Computed values

- Ta2CN in P-6m2, +2.4% uniaxial strain along [0001]: optB88-vdW density of states within about 0.2 eV of the Fermi level 0.536 states/eV per atom, mean Fermi velocity 3.770 10⁵ m/s, energy relative to the unstrained cell 15.03 meV/atom, uniaxial stress, positive in tension 17.47 GPa
- Y2AlCoO6 in No. 187: DFT-PBE (remark: not the ground state) net magnetic moment 0.18 μB/atom
- V6GaSi in Pm-3, +3% biaxial strain in the (001) plane: AM05 net magnetic moment 0.00 μB/atom
- BaCaCr2O6 in No. 123, -3% equibiaxial strain in (001): MACE-MPA-0 (machine-learned potential) (remark: not the ground state) volume 11.7 Å³/atom